Q: What does r2SCAN give for an O atom (bonded to 1 In and 3 Zn; 2.68 Å from the defect) at interstitial H (charge -1; as H on metal; nearest metals Ga at 1.6 Å, Zn at 2.1 Å, Zn at 3.0 Å, In at 3.2 Å and Zn at 3.3 Å) in a-InGaZnO (In:Ga:Zn = 1:1:2) (remark: not checked against measurements; a learned potential made the glass; usually not the lowest form at this charge; includes a lasting rearrangement of the glass; without the cell's charged background, about 0.2 eV higher per unit of positive charge; with the core hole its sign may differ)?
A: The initial-state O 1s binding-energy shift (relative to its element's mean in the defect-free film) is 0.14 eV and the initial-state O 1s binding-energy shift (relative to the same atom without the defect) is -0.21 eV.

Q: What does r2SCAN give for an O atom (bonded to 3 In; to 4 In without the defect; 2.04 Å from the defect) at interstitial H (charge -1; as a hydroxyl; nearest metals In at 2.6 Å, In at 2.7 Å, In at 3.0 Å, In at 3.1 Å and In at 3.2 Å) in amorphous In2O3 (remark: not checked against measurements; a learned potential made the glass; it may ionize in a larger cell; metals trap two of the electrons, and in HSE06 such forms are almost never as stable as charge +1; includes a lasting rearrangement of the glass; without the cell's charged background, about 0.2 eV higher per unit of positive charge; with the core hole its sign may differ)?
A: The initial-state O 1s binding-energy shift (relative to its element's mean in the defect-free film) is -0.38 eV and the initial-state O 1s binding-energy shift (relative to the same atom without the defect) is -0.83 eV.